With r2SCAN, we obtain for Zn-site As in wurtzite ZnO (charge state +1) a distance from As to O (the 2 nearest O) of 1.85 Å, a stretching force constant between As and O (the 2 nearest O) of 11.5 eV/Å², a distance from As to O (the 3rd nearest O) of 1.86 Å, a stretching force constant between As and O (the 3rd nearest O) of 10.4 eV/Å², a distance from As to O (the 4th nearest O) of 2.55 Å and a stretching force constant between As and O (the 4th nearest O) of 0.0 eV/Å². With HSE06, we obtain for Mg-site As in rocksalt MgO (charge state +1) a distance from As to O (the 6 nearest O) of 2.12 Å and a stretching force constant between As and O (the 6 nearest O) of 0.0 eV/Å². With r2SCAN, we obtain for As on Hf's site in monoclinic HfO2 (P21/c) (charge -1) a distance from As to O (the 5th nearest O) of 2.57 Å, a stretching force constant between As and O (the 5th nearest O) of -1.1 eV/Å², a distance from As to O (the 6th nearest O) of 2.57 Å, a stretching force constant between As and O (the 6th nearest O) of -0.9 eV/Å², a distance from As to O (the 7th nearest O) of 2.67 Å and a stretching force constant between As and O (the 7th nearest O) of -0.8 eV/Å².